First-principles data

Crystal; Space group; Theory; Result
KLaCo3Ge3; P4/nmm; r²SCAN+rVV10; heat of formation -0.31 eV atom⁻¹
monoclinic Ge₃KP₃; C2/m, #12; r²SCAN+rVV10; "surface energy weighted by Wulff facet area fractions 0.34 J/m2; Wulff area ratio A_{hkl}/A_total for the dominant form 38 %; Wulff shape flatness 1.66; elongation of the equilibrium morphology 2.23; sphericity of the Wulff shape 0.77; 5 nm particle formation energy -0.125 eV atom⁻¹"